binary-encounter-Bethe (BEB) theory on Hartree-Fock orbitals with an ωB97M-V threshold run on gaseous AlBrI, name: bromoiodoaluminium (remark: not checked against measurements) finished: 10 eV total electron ionisation (EI) cross-section = 0.333 Å², 12 eV total electron ionisation (EI) cross-section = 1.22 Å², 15 eV total electron ionisation (EI) cross-section = 3.65 Å², 20 eV total electron ionisation (EI) cross-section = 7.01 Å², 30 eV total electron ionisation (EI) cross-section = 10.5 Å², 50 eV total electron ionisation (EI) cross-section = 12.4 Å²
binary-encounter-Bethe (BEB) theory on Hartree-Fock orbitals with an ωB97M-V threshold run on gaseous SnCl2(OiPr), name: dichloro(isopropoxo)tin (remark: not checked against measurements) finished: 10 eV total electron ionisation (EI) cross-section = 0.0915 Å², 12 eV total electron ionisation (EI) cross-section = 0.294 Å², 15 eV total electron ionisation (EI) cross-section = 1.84 Å², 20 eV total electron ionisation (EI) cross-section = 6.06 Å², 30 eV total electron ionisation (EI) cross-section = 12.1 Å², 50 eV total electron ionisation (EI) cross-section = 17.3 Å²
binary-encounter-Bethe (BEB) theory on Hartree-Fock orbitals with an ωB97M-V threshold run on gaseous RuF2(CO)4, name: tetracarbonyldifluororuthenium (remark: not checked against measurements; Hartree-Fock's electronic state may differ from DFT's) finished: 10 eV total electron ionisation (EI) cross-section = 0.0117 Å², 12 eV total electron ionisation (EI) cross-section = 0.164 Å², 15 eV total electron ionisation (EI) cross-section = 0.638 Å², 20 eV total electron ionisation (EI) cross-section = 2.44 Å², 30 eV total electron ionisation (EI) cross-section = 7.39 Å², 50 eV total electron ionisation (EI) cross-section = 12.7 Å²
binary-encounter-Bethe (BEB) theory on Hartree-Fock orbitals with an ωB97M-V threshold run on gaseous Si(OMe)2, name: dimethoxosilicon (remark: not checked against measurements) finished: 10 eV total electron ionisation (EI) cross-section = 0.150 Å², 12 eV total electron ionisation (EI) cross-section = 0.553 Å², 15 eV total electron ionisation (EI) cross-section = 1.52 Å², 20 eV total electron ionisation (EI) cross-section = 3.65 Å², 30 eV total electron ionisation (EI) cross-section = 7.25 Å², 50 eV total electron ionisation (EI) cross-section = 10.4 Å²
binary-encounter-Bethe (BEB) theory on Hartree-Fock orbitals with an ωB97M-V threshold run on gaseous SnMe3(SiCl3), name: trimethyl(trichlorosilyl)tin (remark: not checked against measurements) finished: 10 eV total electron ionisation (EI) cross-section = 0.113 Å², 12 eV total electron ionisation (EI) cross-section = 0.715 Å², 15 eV total electron ionisation (EI) cross-section = 2.85 Å², 20 eV total electron ionisation (EI) cross-section = 8.76 Å², 30 eV total electron ionisation (EI) cross-section = 16.8 Å², 50 eV total electron ionisation (EI) cross-section = 23.1 Å²
binary-encounter-Bethe (BEB) theory on Hartree-Fock orbitals with an ωB97M-V threshold run on gaseous CuCl(NH3), name: amminechlorocopper (remark: not checked against measurements; its ionization threshold is unsure; Hartree-Fock's electronic state may differ from DFT's) finished: 10 eV total electron ionisation (EI) cross-section = 0.310 Å², 12 eV total electron ionisation (EI) cross-section = 1.03 Å², 15 eV total electron ionisation (EI) cross-section = 2.15 Å², 20 eV total electron ionisation (EI) cross-section = 3.85 Å², 30 eV total electron ionisation (EI) cross-section = 6.44 Å², 50 eV total electron ionisation (EI) cross-section = 8.83 Å²
binary-encounter-Bethe (BEB) theory on Hartree-Fock orbitals with an ωB97M-V threshold run on gaseous Zn(OiPr), name: isopropoxozinc (remark: not checked against measurements) finished: 10 eV total electron ionisation (EI) cross-section = 0.243 Å², 12 eV total electron ionisation (EI) cross-section = 0.666 Å², 15 eV total electron ionisation (EI) cross-section = 1.69 Å², 20 eV total electron ionisation (EI) cross-section = 4.18 Å², 30 eV total electron ionisation (EI) cross-section = 7.94 Å², 50 eV total electron ionisation (EI) cross-section = 11.3 Å²
binary-encounter-Bethe (BEB) theory on Hartree-Fock orbitals with an ωB97M-V threshold run on gaseous SnCl3(NC4H8), name: trichloro(pyrrolidino)tin (remark: not checked against measurements) finished: 10 eV total electron ionisation (EI) cross-section = 0.164 Å², 12 eV total electron ionisation (EI) cross-section = 0.468 Å², 15 eV total electron ionisation (EI) cross-section = 2.40 Å², 20 eV total electron ionisation (EI) cross-section = 7.73 Å², 30 eV total electron ionisation (EI) cross-section = 15.5 Å², 50 eV total electron ionisation (EI) cross-section = 22.0 Å²
binary-encounter-Bethe (BEB) theory on Hartree-Fock orbitals with an ωB97M-V threshold run on gaseous HfCp2Br2, name: dibromobis(cyclopentadienyl)hafnium (remark: not checked against measurements; Hartree-Fock's electronic state may differ from DFT's) finished: 10 eV total electron ionisation (EI) cross-section = 0.502 Å², 12 eV total electron ionisation (EI) cross-section = 2.38 Å², 15 eV total electron ionisation (EI) cross-section = 6.46 Å², 20 eV total electron ionisation (EI) cross-section = 13.5 Å², 30 eV total electron ionisation (EI) cross-section = 23.4 Å², 50 eV total electron ionisation (EI) cross-section = 31.1 Å²
binary-encounter-Bethe (BEB) theory on Hartree-Fock orbitals with an ωB97M-V threshold run on gaseous NsBu2, name: di-sec-butylaminyl radical (remark: not checked against measurements) finished: 10 eV total electron ionisation (EI) cross-section = 0.118 Å², 12 eV total electron ionisation (EI) cross-section = 0.357 Å², 15 eV total electron ionisation (EI) cross-section = 1.91 Å², 20 eV total electron ionisation (EI) cross-section = 6.75 Å², 30 eV total electron ionisation (EI) cross-section = 14.3 Å², 50 eV total electron ionisation (EI) cross-section = 21.0 Å²
binary-encounter-Bethe (BEB) theory on Hartree-Fock orbitals with an ωB97M-V threshold run on gaseous GeCl3(Me-amd), name: trichloro(N,N'-dimethylacetamidinato)germane (remark: not checked against measurements) finished: 10 eV total electron ionisation (EI) cross-section = 0.173 Å², 12 eV total electron ionisation (EI) cross-section = 0.589 Å², 15 eV total electron ionisation (EI) cross-section = 3.04 Å², 20 eV total electron ionisation (EI) cross-section = 8.45 Å², 30 eV total electron ionisation (EI) cross-section = 16.6 Å², 50 eV total electron ionisation (EI) cross-section = 23.7 Å²
binary-encounter-Bethe (BEB) theory on Hartree-Fock orbitals with an ωB97M-V threshold run on gaseous BMe2(NEtMe), name: (ethylmethylamino)dimethylborane (remark: not checked against measurements) finished: 10 eV total electron ionisation (EI) cross-section = 0.179 Å², 12 eV total electron ionisation (EI) cross-section = 0.525 Å², 15 eV total electron ionisation (EI) cross-section = 1.73 Å², 20 eV total electron ionisation (EI) cross-section = 5.67 Å², 30 eV total electron ionisation (EI) cross-section = 11.6 Å², 50 eV total electron ionisation (EI) cross-section = 16.7 Å²
binary-encounter-Bethe (BEB) theory on Hartree-Fock orbitals with an ωB97M-V threshold run on gaseous GaMe(CF3), name: methyl(trifluoromethyl)gallium (remark: not checked against measurements) finished: 10 eV total electron ionisation (EI) cross-section = 0.222 Å², 12 eV total electron ionisation (EI) cross-section = 0.486 Å², 15 eV total electron ionisation (EI) cross-section = 0.998 Å², 20 eV total electron ionisation (EI) cross-section = 2.46 Å², 30 eV total electron ionisation (EI) cross-section = 5.39 Å², 50 eV total electron ionisation (EI) cross-section = 8.44 Å²
binary-encounter-Bethe (BEB) theory on Hartree-Fock orbitals with an ωB97M-V threshold run on gaseous SnH3(OSiMe3), name: trihydrido(trimethylsiloxo)tin (remark: not checked against measurements) finished: 10 eV total electron ionisation (EI) cross-section = 0.0317 Å², 12 eV total electron ionisation (EI) cross-section = 0.372 Å², 15 eV total electron ionisation (EI) cross-section = 1.87 Å², 20 eV total electron ionisation (EI) cross-section = 6.15 Å², 30 eV total electron ionisation (EI) cross-section = 12.2 Å², 50 eV total electron ionisation (EI) cross-section = 16.9 Å²
binary-encounter-Bethe (BEB) theory on Hartree-Fock orbitals with an ωB97M-V threshold run on gaseous InOBr, name: bromooxoindium (remark: not checked against measurements) finished: 10 eV total electron ionisation (EI) cross-section = 0.133 Å², 12 eV total electron ionisation (EI) cross-section = 0.613 Å², 15 eV total electron ionisation (EI) cross-section = 1.94 Å², 20 eV total electron ionisation (EI) cross-section = 4.16 Å², 30 eV total electron ionisation (EI) cross-section = 6.76 Å², 50 eV total electron ionisation (EI) cross-section = 9.05 Å²
binary-encounter-Bethe (BEB) theory on Hartree-Fock orbitals with an ωB97M-V threshold run on gaseous GeMeBr, name: bromo(methyl)germanium (remark: not checked against measurements) finished: 10 eV total electron ionisation (EI) cross-section = 0.233 Å², 12 eV total electron ionisation (EI) cross-section = 0.925 Å², 15 eV total electron ionisation (EI) cross-section = 2.61 Å², 20 eV total electron ionisation (EI) cross-section = 5.29 Å², 30 eV total electron ionisation (EI) cross-section = 8.56 Å², 50 eV total electron ionisation (EI) cross-section = 10.7 Å²
binary-encounter-Bethe (BEB) theory on Hartree-Fock orbitals with an ωB97M-V threshold run on gaseous Se(NMe2)(OH), name: (dimethylamido)(hydroxo)selenium (remark: not checked against measurements) finished: 10 eV total electron ionisation (EI) cross-section = 0.311 Å², 12 eV total electron ionisation (EI) cross-section = 0.920 Å², 15 eV total electron ionisation (EI) cross-section = 2.03 Å², 20 eV total electron ionisation (EI) cross-section = 4.65 Å², 30 eV total electron ionisation (EI) cross-section = 8.72 Å², 50 eV total electron ionisation (EI) cross-section = 12.2 Å²
binary-encounter-Bethe (BEB) theory on Hartree-Fock orbitals with an ωB97M-V threshold run on gaseous POBr2, name: dibromooxophosphorus (remark: not checked against measurements) finished: 10 eV total electron ionisation (EI) cross-section = 0.0267 Å², 12 eV total electron ionisation (EI) cross-section = 0.199 Å², 15 eV total electron ionisation (EI) cross-section = 1.48 Å², 20 eV total electron ionisation (EI) cross-section = 4.10 Å², 30 eV total electron ionisation (EI) cross-section = 7.68 Å², 50 eV total electron ionisation (EI) cross-section = 10.6 Å²
binary-encounter-Bethe (BEB) theory on Hartree-Fock orbitals with an ωB97M-V threshold run on gaseous Ru(PF3)4, name: tetrakis(trifluorophosphine)ruthenium (remark: not checked against measurements; Hartree-Fock's electronic state may differ from DFT's) finished: 10 eV total electron ionisation (EI) cross-section = 0.218 Å², 12 eV total electron ionisation (EI) cross-section = 0.635 Å², 15 eV total electron ionisation (EI) cross-section = 1.62 Å², 20 eV total electron ionisation (EI) cross-section = 3.79 Å², 30 eV total electron ionisation (EI) cross-section = 10.6 Å², 50 eV total electron ionisation (EI) cross-section = 18.7 Å²
binary-encounter-Bethe (BEB) theory on Hartree-Fock orbitals with an ωB97M-V threshold run on gaseous AlCl2(OPh), name: dichloro(phenoxo)aluminium (remark: not checked against measurements) finished: 10 eV total electron ionisation (EI) cross-section = 0.353 Å², 12 eV total electron ionisation (EI) cross-section = 1.06 Å², 15 eV total electron ionisation (EI) cross-section = 2.86 Å², 20 eV total electron ionisation (EI) cross-section = 7.43 Å², 30 eV total electron ionisation (EI) cross-section = 14.2 Å², 50 eV total electron ionisation (EI) cross-section = 20.1 Å²
binary-encounter-Bethe (BEB) theory on Hartree-Fock orbitals with an ωB97M-V threshold run on gaseous CrCl, name: chromium monochloride (remark: not checked against measurements; Hartree-Fock's electronic state may differ from DFT's) finished: 10 eV total electron ionisation (EI) cross-section = 0.244 Å², 12 eV total electron ionisation (EI) cross-section = 0.657 Å², 15 eV total electron ionisation (EI) cross-section = 1.83 Å², 20 eV total electron ionisation (EI) cross-section = 3.58 Å², 30 eV total electron ionisation (EI) cross-section = 5.57 Å², 50 eV total electron ionisation (EI) cross-section = 6.94 Å²
binary-encounter-Bethe (BEB) theory on Hartree-Fock orbitals with an ωB97M-V threshold run on gaseous MoO2(OMe), name: methoxodioxomolybdenum (remark: not checked against measurements; Hartree-Fock's electronic state may differ from DFT's) finished: 10 eV total electron ionisation (EI) cross-section = 0.0639 Å², 12 eV total electron ionisation (EI) cross-section = 0.206 Å², 15 eV total electron ionisation (EI) cross-section = 0.780 Å², 20 eV total electron ionisation (EI) cross-section = 2.65 Å², 30 eV total electron ionisation (EI) cross-section = 5.94 Å², 50 eV total electron ionisation (EI) cross-section = 9.07 Å²
binary-encounter-Bethe (BEB) theory on Hartree-Fock orbitals with an ωB97M-V threshold run on gaseous GeH(GeH3), name: (germyl)hydridogermanium (remark: not checked against measurements) finished: 10 eV total electron ionisation (EI) cross-section = 0.407 Å², 12 eV total electron ionisation (EI) cross-section = 1.20 Å², 15 eV total electron ionisation (EI) cross-section = 2.90 Å², 20 eV total electron ionisation (EI) cross-section = 5.28 Å², 30 eV total electron ionisation (EI) cross-section = 8.09 Å², 50 eV total electron ionisation (EI) cross-section = 9.44 Å²
binary-encounter-Bethe (BEB) theory on Hartree-Fock orbitals with an ωB97M-V threshold run on gaseous Os(OH)3, name: trihydroxoosmium (remark: not checked against measurements; Hartree-Fock's electronic state may differ from DFT's) finished: 10 eV total electron ionisation (EI) cross-section = 0.133 Å², 12 eV total electron ionisation (EI) cross-section = 0.550 Å², 15 eV total electron ionisation (EI) cross-section = 1.37 Å², 20 eV total electron ionisation (EI) cross-section = 3.32 Å², 30 eV total electron ionisation (EI) cross-section = 6.54 Å², 50 eV total electron ionisation (EI) cross-section = 9.43 Å²
binary-encounter-Bethe (BEB) theory on Hartree-Fock orbitals with an ωB97M-V threshold run on gaseous [CuH]2, name: copper monohydride dimer (remark: not checked against measurements; its ionization threshold is unsure; Hartree-Fock's electronic state may differ from DFT's) finished: 10 eV total electron ionisation (EI) cross-section = 0.322 Å², 12 eV total electron ionisation (EI) cross-section = 0.738 Å², 15 eV total electron ionisation (EI) cross-section = 1.50 Å², 20 eV total electron ionisation (EI) cross-section = 2.90 Å², 30 eV total electron ionisation (EI) cross-section = 4.77 Å², 50 eV total electron ionisation (EI) cross-section = 6.46 Å²
binary-encounter-Bethe (BEB) theory on Hartree-Fock orbitals with an ωB97M-V threshold run on gaseous WF, name: tungsten monofluoride (remark: not checked against measurements; its ionization threshold is unsure; Hartree-Fock's electronic state may differ from DFT's) finished: 10 eV total electron ionisation (EI) cross-section = 0.336 Å², 12 eV total electron ionisation (EI) cross-section = 1.07 Å², 15 eV total electron ionisation (EI) cross-section = 2.03 Å², 20 eV total electron ionisation (EI) cross-section = 3.43 Å², 30 eV total electron ionisation (EI) cross-section = 5.18 Å², 50 eV total electron ionisation (EI) cross-section = 6.38 Å²
binary-encounter-Bethe (BEB) theory on Hartree-Fock orbitals with an ωB97M-V threshold run on gaseous SiF2(SMe), name: difluoro(methanethiolato)silicon (remark: not checked against measurements) finished: 10 eV total electron ionisation (EI) cross-section = 0.151 Å², 12 eV total electron ionisation (EI) cross-section = 0.566 Å², 15 eV total electron ionisation (EI) cross-section = 1.46 Å², 20 eV total electron ionisation (EI) cross-section = 3.31 Å², 30 eV total electron ionisation (EI) cross-section = 6.60 Å², 50 eV total electron ionisation (EI) cross-section = 9.51 Å²
binary-encounter-Bethe (BEB) theory on Hartree-Fock orbitals with an ωB97M-V threshold run on gaseous ICl, name: iodine monochloride (remark: not checked against measurements) finished: 10 eV total electron ionisation (EI) cross-section = 0.00433 Å², 12 eV total electron ionisation (EI) cross-section = 0.757 Å², 15 eV total electron ionisation (EI) cross-section = 1.96 Å², 20 eV total electron ionisation (EI) cross-section = 4.16 Å², 30 eV total electron ionisation (EI) cross-section = 6.66 Å², 50 eV total electron ionisation (EI) cross-section = 8.30 Å²
binary-encounter-Bethe (BEB) theory on Hartree-Fock orbitals with an ωB97M-V threshold run on gaseous CClBr2I, name: dibromochloroiodomethane (remark: not checked against measurements) finished: 10 eV total electron ionisation (EI) cross-section = 0.0704 Å², 12 eV total electron ionisation (EI) cross-section = 0.897 Å², 15 eV total electron ionisation (EI) cross-section = 3.57 Å², 20 eV total electron ionisation (EI) cross-section = 7.84 Å², 30 eV total electron ionisation (EI) cross-section = 13.1 Å², 50 eV total electron ionisation (EI) cross-section = 16.8 Å²
binary-encounter-Bethe (BEB) theory on Hartree-Fock orbitals with an ωB97M-V threshold run on gaseous RhBr(CO)2, name: bromodicarbonylrhodium (remark: not checked against measurements; Hartree-Fock's electronic state may differ from DFT's) finished: 10 eV total electron ionisation (EI) cross-section = 0.105 Å², 12 eV total electron ionisation (EI) cross-section = 0.823 Å², 15 eV total electron ionisation (EI) cross-section = 2.42 Å², 20 eV total electron ionisation (EI) cross-section = 4.92 Å², 30 eV total electron ionisation (EI) cross-section = 9.01 Å², 50 eV total electron ionisation (EI) cross-section = 12.6 Å²
binary-encounter-Bethe (BEB) theory on Hartree-Fock orbitals with an ωB97M-V threshold run on gaseous Co(SiCl3)(CO), name: carbonyl(trichlorosilyl)cobalt (remark: not checked against measurements; its ionization threshold is unsure; Hartree-Fock's electronic state may differ from DFT's) finished: 10 eV total electron ionisation (EI) cross-section = 0.140 Å², 12 eV total electron ionisation (EI) cross-section = 0.617 Å², 15 eV total electron ionisation (EI) cross-section = 2.62 Å², 20 eV total electron ionisation (EI) cross-section = 6.41 Å², 30 eV total electron ionisation (EI) cross-section = 11.8 Å², 50 eV total electron ionisation (EI) cross-section = 16.3 Å²
binary-encounter-Bethe (BEB) theory on Hartree-Fock orbitals with an ωB97M-V threshold run on gaseous SnH2(AsH3), name: (arsine)dihydridotin (remark: not checked against measurements) finished: 10 eV total electron ionisation (EI) cross-section = 0.817 Å², 12 eV total electron ionisation (EI) cross-section = 1.87 Å², 15 eV total electron ionisation (EI) cross-section = 3.64 Å², 20 eV total electron ionisation (EI) cross-section = 6.41 Å², 30 eV total electron ionisation (EI) cross-section = 9.45 Å², 50 eV total electron ionisation (EI) cross-section = 10.9 Å²